Simulation summary

Q: What does r2SCAN+rVV10 give for NaAu3Co4O8 (space group Imm2) (remark: doubtful: it includes the strain energy of another functional's geometry)?
A: The energy of mixing from AuCoO2 and NaCoO2 in the P63/mmc structure is 52.80 meV/atom.